First-principles data

[PBE+D3(BJ)] rutile SnO2 in P42/mnm, (100) surface, 4.8 Å film: E_vac − E_VBM = 8.07 eV; vs expt.: SnO2 (P42/mnm): ionisation energy = 7.9 eV
[HSEsol] (110)-oriented ordered Sc0.5Al0.5N surface in P4/mmm, 6.5 Å film: E_vac − E_VBM = 4.35 eV
[r2SCAN] GeSi5 in P3m1, (11-20) surface, 7.8 Å film, hydrogen-capped: E_vac − E_VBM = 4.88 eV
[HSE06@PBE] (001)-oriented calcium iodide surface in Pnnm, 9.1 Å film: E_vac − E_VBM = 6.87 eV